| Crystal | Space group | Case | Theory | Remark | Result |
|---|---|---|---|---|---|
| monoclinic ordered PbS₀.₇₅Te₀.₂₅ | Pm, no. 6 | substitutional bismuth impurity at the lead site (BiPb) (site 1 of 4), 1 in 16 | optB88-vdW | doubtful: it includes the strain energy of another functional's geometry | substitution energy 1.00 eV |
| rock-salt ScN | Fm3̄m, no. 225 | substitutional zirconium impurity at the scandium site (ZrSc), 1 in 16 | r2SCAN | - | density of states within about 0.4 eV of the Fermi level 0.074 states/eV per atom |
| trigonal Fe₂RuCa₃O₉ | P3̄m1, no. 164 | - | r2SCAN | - | density of states within about 0.4 eV of the Fermi level 0.182 states/eV per atom; spin polarisation near the Fermi level -24.22 %; largest spin moment on one atom 3.228 μB |
| ordered RbSbS0.5Se1.5 | P1 | K replacing Rb (next to 1 S and 5 Se), substitution level 1/8 | TM | doubtful: it includes the strain energy of another functional's geometry | substitution energy -0.01 eV |
| orthorhombic ordered Hf₀.₅Ti₀.₅Se₂(110) | Imma, no. 74 | 7.7 Å film | GAM | doubtful: the gap is so narrow that the bands may be crossed or inverted | calculated band gap 0.12 eV |
| monoclinic W₂Ta | C2/m, no. 12 | - | r2SCAN | - | volume 16.5 Å³ per atom |
| InCu₅Au₆ | - | (001)-cut slab, about 13 Å thick ({110} on the underlying cubic axes) | PBEsol | - | work function 5.08 eV |
| orthorhombic Al₅Au₅Sr₂ | Pmmm, no. 47 | substitutional mercury impurity at the aluminum site (HgAl) (next to 3 Al and 5 Au), 1 in 10 | PBEsol | - | density of states within about 0.4 eV of the Fermi level 0.384 states/eV per atom |
| tetragonal V₂Sc(110) | I4/mmm, no. 139 | 11.2 Å film | MS-PBEl | doubtful: it includes the strain energy of another functional's geometry | surface energy 2.05 J/m² |
| monoclinic NiPdTaTe₃ | P2₁/m, no. 11 | - | rVV10 | - | bulk modulus 38 GPa |
| PtIr₂ | - | (010)-cut slab, about 12 Å thick, with Co for the outermost Ir | vdW-DF-cx | - | density of states within about 0.2 eV of the Fermi level 1.458 states/eV per atom; spin polarisation near the Fermi level -7.08 %; largest spin moment on one atom 1.619 μB |
| hexagonal InAg₂ | P6̄m2, no. 187 | neutral indium-site vacancy (VIn) (site 3 of 3), 48-atom cell, Ag-rich | r²SCAN+D3(BJ)-ATM+SOC | doubtful: it includes the strain energy of another functional's geometry | formation energy 0.60 eV |
| tetragonal ordered Fe₃Sn₀.₅Si₀.₅ | P4/mmm, no. 123 | substitutional antimony impurity at the tin site (SbSn), 1 in 4 | PBEsol+DMFT | - | largest lasting moment of a d shell in the paramagnet 2.394 μB; largest instantaneous moment of a d shell 2.630 μB |
| BeAg2SnS4 | I-4 | - | HISS | - | electron effective mass 0.25 electron masses |
| monoclinic ordered Rb₁.₅K₀.₅ZnGe | Pm, no. 6 | neutral germanium-site vacancy (VGe) (site 2 of 2), 32-atom cell, from the pure elements | r2SCAN | - | formation energy 2.18 eV |
| Hf2PbC | P63/mmc | Si substituting for C, 1 in 8 | r2SCAN | - | substitution energy 2.52 eV |
| MgZn2S2Se | Imm2 | - | HSE06 | - | calculated widest gap near the Fermi level 3.214 eV; calculated gap between filled and empty levels 3.214 eV |
| CsK11Ga12H12 | C2/m | close pair | HSE06 | doubtful: it includes the strain energy of another functional's geometry | interaction energy of the pair (negative for attraction) 0.160 eV |
| tetragonal Au₂SrBa₄O₈ | I4/mmm, no. 139 | neutral strontium self-interstitial (Srᵢ), 30-atom cell | r2SCAN | - | calculated gap between filled and empty levels 0.000 eV |
| orthorhombic SrCaMgPBi | Cmc2₁, no. 36 | - | PBEsol | - | volume 28.5 Å³ per atom |
| tetragonal SnCa₄P(101) | P4/mmm, no. 123 | 8.2 Å film | HSE06 | - | density of states within about 0.2 eV of the Fermi level 0.295 states/eV per atom |
| orthorhombic ordered In₀.₃₇₅Ga₀.₆₂₅P₀.₈₇₅As₀.₁₂₅ | Pmm2, no. 25 | neutral indium antisite on the phosphorus site (InP) (site 1 of 7), 32-atom cell | r2SCAN | - | calculated widest gap near the Fermi level 0.309 eV; calculated gap between filled and empty levels 0.000 eV |
| trigonal PbCa₂I₆ | P3̄1m, no. 162 | 2D slab, 1 layer | LDA | - | hole mass (harmonic mean over directions) 1.276 m_e |
| monoclinic ordered W₀.₂₅Mo₀.₇₅S₁.₅Te₀.₅ | Pm, no. 6 | - | HSE06 | - | calculated widest gap near the Fermi level 1.265 eV; calculated gap between filled and empty levels 1.265 eV |